First-principles data

Crystal	Symmetry	System	Functional	Remark	Result	measured
Hg2(BF4)F	Imm2	-	rev-vdW-DF2	-	formation enthalpy -2.10 eV/atom	-
Ga5P3Se2S	Pmm2	-	HSE06	-	V/N 22.2 Å3/atom	-
NaTbW2O8	P2	-	r2SCAN	4f moments left out	net spin moment 0.00 μB/atom	-
ScGe2F7	Immm	-	HSE06	-	calculated minimum direct energy gap 5.08 eV	-
NbOF2	C2	-	r2SCAN+D4	-	net spin moment 0.00 μB/atom	-
LiPtIn2	Fm-3m	-	PBEsol	-	square-wire resistivity ρ (w = 8 nm, T = 300 K) 23.2 μΩ-cm	-
Y5RuGa	P-1	-	r2SCAN, from the Fermi surface	-	average plasma frequency ωp 1.52 eV	-
Zr5ZnSn3	P63/mcm	-	a learned potential, quasi-harmonic to first order, on a structure that the potential relaxed and DFT didn't	-	orientationally averaged coefficient of linear thermal expansion α at room temperature from a machine-learned interatomic potential 8.8 ppm/K; mean linear thermal expansion coefficient from 300 to 1000 K predicted by a machine-learning potential 9.1 ppm/K; thermodynamic Grüneisen parameter at room temperature computed with a machine-learned interatomic potential 1.65; thermal pressure coefficient at room temperature from a machine-learning potential 3.11 MPa/K; axial thermal expansivity along a at room temperature using a machine-learned force field 7.1 ppm/K; linear thermal expansivity parallel to b at room temperature (machine-learned force field) 7.1 ppm/K	-
MgRhH	Pmma	-	r2SCAN	-	D_calc 6.47 g/cm^3; signed distance to the hull of all other phases (positive above) 9 meV/atom; cohesive energy (E_coh) 3.62 eV/atom; density of states at the Fermi energy 0.31 per eV per atom	-
Al2CF2	P-3m1	-	r2SCAN+D4	-	D_calc 3.33 g/cm^3	-
Na2NiO3	C2/m	-	r2SCAN+U	-	D_calc 4.24 g/cm^3; signed distance to the hull of all other phases (positive above) 21 meV/atom	-
CaZnSb2	I4/mmm	-	r2SCAN+rVV10	-	D_calc 5.72 g/cm^3; signed distance to the hull of all other phases (positive above) 22 meV/atom; cohesive energy (E_coh) 2.98 eV/atom; density of states at the Fermi energy 0.13 per eV per atom	-
Li2Ca	Fd-3m	-	r2SCAN	-	D_calc 1.05 g/cm^3; signed distance to the hull of all other phases (positive above) -18 meV/atom; cohesive energy (E_coh) 1.77 eV/atom; density of states at the Fermi energy 0.72 per eV per atom	-
Tl2Se (dithallium selenide)	P31m	-	r2SCAN with spin-orbit coupling	-	energy gap from the r2SCAN meta-GGA with spin-orbit interaction 0.88 eV	-
Ni2P (dinickel phosphide)	P-62m	-	r2SCAN	-	net spin moment 0.00 μB/atom	-
Ba2PdO3	Immm	-	r2SCAN	-	VB1–VB2 splitting at the VBM 0.35 eV; smallest splitting between the lowest and next conduction bands near the conduction band minimum 2.34 eV; minimum splitting between the top two valence bands near the VBM 0.24 eV; energy of the lowest opposite-spin conduction state above the conduction band minimum 0.00 eV; depth of the highest opposite-spin valence state below the valence band maximum 0.00 eV; mean effective mass m* of the heavier charge carrier 2.04 m_0	-
Y3InSb4O16	P2/c	-	a calculation of effective masses (r2SCAN on HSE06's structure, without spin-orbit coupling)	-	hole effective mass in the lightest direction 5.19 m_0; VB1–VB2 splitting at the VBM 0.06 eV; smallest splitting between the lowest and next conduction bands near the conduction band minimum 0.91 eV; minimum splitting between the top two valence bands near the VBM 0.00 eV; energy of the lowest opposite-spin conduction state above the conduction band minimum 0.00 eV; depth of the highest opposite-spin valence state below the valence band maximum 0.00 eV	-
Hf3F11	P1	-	r2SCAN	-	net spin moment 0.00 μB/atom	-
ThIrSn	P-62m	-	r2SCAN	-	r2SCAN square-wire resistivity ρ (w = 8 nm, T = 300 K) 47.5 μΩ-cm	-
TcRuSi2	Fm-3m	-	LDA	-	TDDFT absorption depth at 30.4 nm 23.3 nm; TDDFT absorption depth at 58.4 nm 7.4 nm; TDDFT reflectance at 30.4 nm 0.55 %; TDDFT reflectance at 58.4 nm 36.6 %	-
Ni5InP	P4/mmm	-	r2SCAN	-	r2SCAN square-wire resistivity ρ (w = 8 nm, T = 300 K) 31.1 μΩ-cm	-
Sc2TlC	R-3m	-	r2SCAN	-	net spin moment 0.00 μB/atom	-
AgI3	Cm	-	HSE06	-	calculated electronic band gap 0.75 eV	-
AgZn2InTe4	I-42m	-	r2SCAN	-	electronic dielectric constant 8.71	-
Na3Sm2(BO3)3	C2	-	r2SCAN	4f moments left out	net spin moment 0.00 μB/atom	-
Sc2O3 (scandium sesquioxide)	R-3c	-	r2SCAN+rVV10	-	formation enthalpy -3.88 eV/atom	Sc2O3 (Ia-3): formation enthalpy = -455.6 kcal/mol (298 K)
K2GeAs2	Ibam	-	DD-r2SCANH with spin-orbit coupling	-	bandgap difference (lowest direct − fundamental, DD-r2SCANH) 0.09 eV	-
Rb2AgCuI4	I-42m	-	r2SCAN	-	D_calc 4.92 g/cm^3; signed distance to the hull of all other phases (positive above) 46 meV/atom; cohesive energy (E_coh) 2.62 eV/atom	-
Hf4CN2S2	P-3m1	wavelength: 633, thickness: 10	PBEsol, from the optical spectrum	-	plasma frequency ωp of the free electrons 4.07 eV	-
BaB2S4	P4/nbm	-	r2SCAN	-	formation enthalpy -1.12 eV/atom	-
Ge4Ir6As4S9	Cmc21	-	HSE06	-	calculated electronic band gap 2.18 eV	-
Ac2IrHg	Fm-3m	-	r2SCAN	-	net spin moment 0.00 μB/atom	-